DFT results

## Ga2SeS [R3m], sheet, 2 ML
PBE0@PBE results
calculated electronic band gap: 3.1 eV

## GeSi3C3Sn [P3m1], Pb substituting for Ge, 1 in 4
PET-OMat-S (machine-learned potential) results
energy of substitution: 1.2 eV

## AlInSb2 [P-4m2]
DFT-PBEsol results
alloy formation enthalpy from the F-43m parent compounds InSb and AlSb: 7.220 meV/atom

## CoP (cobalt monophosphide), (100) film, ~8 Å thick, outermost P replaced by B
rSCAN results
vacuum work function: 5.2 eV

## Fe2CoCu [Pmmm], (110)-oriented surface, film thickness 6.2 Å
DFT-PBE results
DOS within ~0.2 eV of EF: 1.189 states/eV per atom
spin polarization near the Fermi level: -72.68 %
largest local magnetic moment (spin contribution): 2.721 Bohr magnetons

## InGaSe2 [R3m], sheet, 3 layers
HSE06@PBE results
remark: doubtful
CBM depth below vacuum: 4.2 eV

## Zr4MoC5 [R-3m], neutral molybdenum-on-zirconium antisite (Mo_{Zr}) (site 1 of 2), 30-site supercell, all Δμ = 0 relative to the elemental phases
PET-MAD-S 1.6 (machine-learned potential) results
formation enthalpy: 2.1 eV

## Cs2SnCl6 (cesium hexachlorostannate) [I4/mmm]
DFT-PBEsol results
remark: doubtful
directionally averaged hole effective mass (harmonic mean): 1.709 mₑ

## HgGeBr5Cl, sheet
PBE+D3 results
remark: doubtful
VBM depth below vacuum: 6.8 eV

## Mo2PAs3 [Cm], Sn substituting for P, 1 in 6
DFT-PBE results
DOS within ~0.4 eV of EF: 0.361 states/eV per atom

## CaCdZn [Ima2], (010) surface, 16.0 Å film
DFT-PBE results
mean nearest-neighbor separation: 2.848 Å
vertical distance between the film's topmost and bottommost nuclei: 14.74 Å
shortest interatomic distance: 2.608 Å

## La2Mn3Ir3Ge4 [P2/m], indium dopant on a germanium site (In_{Ge}), 25% In substitution
DFT-PBE results
DOS within ~0.4 eV of EF: 0.627 states/eV per atom
spin polarization near the Fermi level: -32.91 %
net magnetic moment of the simulation cell (spin only): 8.098 Bohr magnetons
largest local magnetic moment (spin contribution): 3.273 Bohr magnetons

## θ-CuGa2 [P4/mmm], (001) surface, 17.3 Å film
PW91 results
DOS within ~0.2 eV of EF: 0.375 states/eV per atom

## Ti2NbVSi8 [C222]
PET-OMAD-S (machine-learned potential) results
formation energy from the elements: -0.6 eV per atom

## Ni2ZnGa [P4/mmm], (110)-oriented surface, film thickness 6.1 Å
DFT-PBE results
remark: doubtful: it includes the strain energy of another functional's geometry
E_surf: 1.1 J/m2

## Hf4AuCu [C2/m]
PET-OMAD-S (machine-learned potential) results
formation energy from the elements: -0.3 eV per atom

## Tl2SnCl6 [Fm-3m], (111) surface, 5.9 Å film
RPBE results
CBM depth below vacuum: 4.4 eV

## Cu3O4 [Fd-3m]
PBE+U results
DOS within ~0.4 eV of EF: 0.523 states/eV per atom
spin polarization near the Fermi level: 44.80 %
largest local magnetic moment (spin contribution): 0.858 Bohr magnetons

## MnFeNi [Pmmm], (110)-oriented surface, film thickness 8.0 Å
DFT-PBEsol results
remark: doubtful
vacuum work function: 5.1 eV

## Pt4GeSi3 [Pm]
LAK results
remark: doubtful: it includes the strain energy of another functional's geometry
formation energy from the elements: -0.5 eV per atom

## Na4Au2SbAs [Amm2]
PET-OMat-S (machine-learned potential) results
GH: 11.30 GPa
isotropic Young's modulus in the Voigt–Reuss–Hill (VRH) scheme: 29.56 GPa
maximum zone-centre vibrational frequency of the computational cell: 207.8 cm-1
alloy formation enthalpy from the Cmcm parent compounds Na2AuSb and Na2AuAs: 4.959 meV/atom
Poisson's ratio (Hill): 0.308
polycrystalline longitudinal sound velocity: 2.679 km/s

## Sn2STe [R-3m], (11-20)-oriented surface, film thickness 8.5 Å
PW91 results
remark: doubtful: it includes the strain energy of another functional's geometry
E_surf: 0.1 J/m2

## MnZnTe2 [R3m], neutral tellurium vacancy (V_{Te}) (next to 3 Mn and 1 Zn), 28-site supercell, all Δμ = 0 relative to the elemental phases
DFT-PBEsol results
remark: not the ground state
formation enthalpy: 3.1 eV

## AlIn2Ga3P6 [Cm]
r²SCAN+rVV10 results
remark: doubtful: it includes the strain energy of another functional's geometry
alloy formation enthalpy from the Cm parent compounds InGaP2 and AlGaP2: 12.07 meV/atom